Q: What does optB88-vdW give for Se-site Sb in cesium silver niobium selenide (Cs2AgNbSe4) (C2/c) (1 of 16 replaced) (remark: doubtful)?
A: The calculated widest gap near the Fermi level is 1.084 eV.

Q: What does r2SCAN+rVV10 give for Pb3CdSeTe3 (Amm2) (remark: doubtful: the gap is so narrow that the bands may be crossed or inverted)?
A: The calculated smallest direct gap is 0.883 eV.